{"compound": "Co3Ge", "space_group": "P4/mmm", "method": "r2SCAN", "cell volume per atom [Å^3/atom]": 12}
{"compound": "BaMo2O2(P2O7)2", "space_group": "P21/c", "method": "r2SCAN+U", "formation energy [eV per atom]": -2.5}
{"compound": "trigonal TiV₂O₄", "space_group": "#164", "method": "r2SCAN+U", "shear modulus [GPa]": 51, "Young's modulus (Y) [GPa]": 134}
{"compound": "Mn7Cu2Ga3", "space_group": "Immm", "system": "(100) surface", "method": "r2SCAN", "E_surf [J/m2]": 1.4}
{"compound": "La6Gd2O11", "space_group": "Pm", "method": "r2SCAN", "energy lowering from the most stable collinear to a spiral spin structure [meV per magnetic atom]": 0.0, "spin-spiral turn angle between the closest neighbors that turn, measured from collinear alignment [deg]": 0.00, "twist rate of the spin spiral [° per nm]": 0}
{"compound": "Ti2MoCr", "space_group": "Pmma", "method": "r2SCAN", "cell volume per atom [Å^3/atom]": 16}
{"compound": "monoclinic KTmAgO₂", "space_group": "#11", "method": "r2SCAN", "formation energy [eV per atom]": -2.4}
{"compound": "Nb2VO5", "space_group": "P-1", "method": "r2SCAN+U", "maximum magnetic moment on an individual atom [μB]": 2.08, "magnetization [T]": 0.00, "ferromagnetic stabilization energy relative to the lowest competing magnetic order [meV per magnetic atom]": -32}
{"compound": "monoclinic Ga₂O₂(SeO₃)", "space_group": "#14", "method": "r2SCAN+rVV10", "cell volume per atom [Å^3/atom]": 14}
{"compound": "monoclinic CoNi₃Si₄", "space_group": "#6", "system": "double counting: fixed, bands: r2scan, kelvin: 600", "method": "r2SCAN+DMFT at 600 K with a fixed double counting, paramagnetic", "energy gap from paramagnetic DMFT [eV]": 0.0, "DMFT quasiparticle mass enhancement m*/mb": 1.15, "electronic specific heat coefficient γ per formula unit from dynamical mean-field theory [mJ/(mol K²)]": 5.0, "largest dynamically screened local magnetic moment along a single axis in the paramagnetic phase (DMFT) [μB]": 0.07, "largest unscreened (instantaneous) local moment along one axis within DMFT [μB]": 1.28}
{"compound": "LuVO₃ perovskite", "method": "r2SCAN+U", "magnetic moment [Bohr magnetons per atom]": 0.4}
{"compound": "orthorhombic Gd₃Ni₂Pb", "space_group": "#59", "method": "r2SCAN", "formation energy [eV per atom]": -0.4}
{"compound": "trigonal Li₂Fe₂Ru₂O₉ (01-13) surface", "space_group": "#158", "method": "r2SCAN", "remark": "may be polar", "E_surf [J/m2]": 1.3}
{"compound": "rhombohedral Y₂Co₃Zn₁₄", "space_group": "#166", "method": "r2SCAN", "calculated density [g/cm3]": 7.47, "energy above the convex hull of competing phases [meV atom⁻¹]": 14, "crystal binding energy relative to isolated atoms [eV per atom]": 2.51, "density of states at the Fermi level [per eV per atom]": 0.42}
{"compound": "monoclinic KNbSe₂", "space_group": "#8", "method": "r2SCAN+rVV10", "theoretical Eg (direct) [eV]": 0.88}
{"compound": "AgSbO3", "space_group": "Fd-3m", "method": "r2SCANh", "formation energy [eV per atom]": -1.2}